DFT results

[PBEsol] Cu substituting for Ru at the Σ3 (111)[11̄0] symmetric tilt grain boundary in RuAl with the CsCl structure, solute coverage of one atom per 0.62 nm² (remark: not checked against measurements): ΔE_seg for the lowest-energy segregation site, bulk RuAl substitutional reference (negative = attractive) = 0.03 eV